* rhombohedral VCr2LiO6 (R3, #146): r²SCAN+U shifted to the HSE06 gap refractive index extrapolated to infinite wavelength 2.45, high-frequency dielectric constant 5.98, n at 589 nm 2.68, long-wavelength refractive-index anisotropy 0.113, double refraction for 589 nm light 0.141, direct absorption onset at α = 1 μm⁻¹ 2.58 eV
* tetragonal MnZn2MgO4 (I-42m, #121): r²SCAN+U E_f -2.06 eV per atom
* CoSnS (P21/c): DFT-r2SCAN bulk modulus 119 GPa
* orthorhombic SnInCo (Fddd, #70): DFT-r2SCAN Co–In nearest-neighbor distance 2.67 Å, Co–Sn nearest-neighbor distance 2.69 Å
* rhombohedral Zn4Au2AgCa (R-3m, #166): DFT-r2SCAN average Bader volume of Ca 14.4 Å³, average Bader volume of Ag 18.3 Å³, average Bader volume of Au 26.1 Å³, average Bader volume of Zn 15.4 Å³
* NH4PbI3 (Pnma): DFT-HSE06 calculated energy gap 3.13 eV
* orthorhombic GaSrH5 (Pnma, #62): DFT-r2SCAN effective mass of electrons 0.74 m_0
* hexagonal Al5Sr2Ba (P63/mmc, #194): DFT-r2SCAN average volume per atom 27.2 Å³/atom
* monoclinic SnAu6Ag2 (C2/m, #12): DFT-r2SCAN average volume per atom 18.1 Å³/atom
* tetragonal RhFe3 (P4/mmm, #123): DFT-r2SCAN reflectivity at 450 nm 53 %, reflectivity at 550 nm 59 %, reflectivity at 633 nm 58 %, reflectivity at 650 nm 58 %
* BaRh2Sb (R-3m): r²SCAN+rVV10 elastic tensor component C11 159 GPa, elastic tensor component C12 69.9 GPa, elastic tensor component C13 33.5 GPa, elastic tensor component C33 96.2 GPa, elastic tensor component C44 13.6 GPa, elastic tensor component C14 -1.5 GPa
* cubic Ir2AuS4 (Fd-3m, #227): DFT-r2SCAN calculated fundamental gap including spin–orbit effects 0.00 eV
* monoclinic C11H17NO6 (P21, #4): r²SCAN+rVV10 me* at 8° from the ab-plane normal 22 m_0
* tetragonal MgK3Br5 (I4/mcm, #140): r²SCAN+rVV10 shifted to the HSE06 gap refractive index extrapolated to infinite wavelength 1.69, high-frequency dielectric constant 2.85, n at 589 nm 1.72, long-wavelength refractive-index anisotropy 0.006, double refraction for 589 nm light 0.006, Abbe number (νd) 37
* hexagonal IrSc6P2 (P-62m, #189): DFT-r2SCAN real dielectric function ε1(633 nm) -3.0, absorptive part ε2 of the complex permittivity for 633 nm light 13
* tetragonal NbTiZr6 (I4/mmm, #139): DFT-r2SCAN main component Vzz of the EFG tensor at Ti 1.45 ×10²¹ V/m², (Vxx − Vyy)/Vzz at the Ti site 0.00, size of the Ti NMR quadrupolar coupling CQ 8.66 MHz, frequency of the uppermost Ti NQR line 1.86 MHz, main component Vzz of the EFG tensor at Nb 4.19 ×10²¹ V/m², (Vxx − Vyy)/Vzz at the Nb site 0.00
* rhombohedral Ti4InS8 (R-3m, #166): DFT-r2SCAN plasma frequency ωp 1.96 eV, square root of the mean-square Fermi velocity 3.10 ×10⁵ m/s, ρ0 × λ 41.3 ×10⁻¹⁶ Ω m², lowest plasma frequency ωp 0.99 eV, maximum plasma energy ħω_p 2.29 eV, resistivity scaling figure of merit ρλ for the best axis 30.5 ×10⁻¹⁶ Ω m²
* tetradymite (Bi14Te13S8): r²SCAN+rVV10 elastic tensor component C15 6.7 GPa
* tetragonal Au4Cu3 (I4/mmm, #139): DFT-r2SCAN modulus of rigidity 21.1 GPa, Young's modulus 60.6 GPa, Poisson coefficient 0.43, ρ_calc 15.5 g/cm³, incompressibility K 154 GPa, universal anisotropy factor AU 21
* monoclinic NbTeBr3 (P2/c, #13): r²SCAN+rVV10 elastic tensor component C46 -0.8 GPa
* CoAlSi (F-43m): DFT-r2SCAN E_f -0.33 eV per atom
* tetragonal TiZr2N3 (I4/mmm, #139): DFT-r2SCAN average volume per atom 11.3 Å³/atom
* tetragonal TiSc8 (I4/mmm, #139): DFT-r2SCAN average on-site plus induced spin moment μs per Ti 1.86 μB
* triclinic Au2SeCl2 (P-1, #2): r²SCAN+rVV10 mean atoms-in-molecules (AIM) charge on Au 0.35 e, mean atoms-in-molecules (AIM) charge on Se 0.12 e, mean atoms-in-molecules (AIM) charge on Cl -0.41 e